DFT results

crystal  space group  system  functional  result
Al2InNP2  I-4m2  +1.5% shear strain between [100] and [001]  r²SCAN  calculated smallest direct gap 0.683 eV
Ag4Mg2La  I4/mmm  on the lattice of SrMg2Ag4  r²SCAN  mean distance to the nearest neighbour 2.859 Å; mean distance from the La site to its 20 nearest neighbours 3.569 Å